Computed values

- interstitial O near the interface of SiO2 on the polar faces of Al0.25Ga0.75N, 5.7 Å into the amorphous SiO2 from interface 2, the N face, (000-1), of Al0.25Ga0.75N against SiO2, bonded to 1 O + 1 Si at charge +1, bonded to 1 Ga + 1 Si at charge -2: HISS (remark: one site in one model; includes a wider rearrangement of the stack; the defect moves or rebonds away from this site; not converged with the cell's size; its depth differs with its charge; the same calculation in HSE06 missed its lab check) transition level above valence band of Al0.25Ga0.75N (0/-2) 2.81 eV
- an N dangling bond (backed by two Si and one Ga) with added F near the interface of Si3N4 on the polar faces of Al0.25Ga0.75N, 1.1 Å into the amorphous Si3N4 from interface 1, the metal face, (0001), of Al0.25Ga0.75N against Si3N4: HSE (remark: one site in one model; one charge is only metastable; the glass itself may hold the carrier; a lower structure may be missing; the passivant also bonds to other atoms; the carrier is trapped on other atoms nearby; this method missed its lab check) transition level above valence band of Al0.25Ga0.75N (+2/+1) 0.51 eV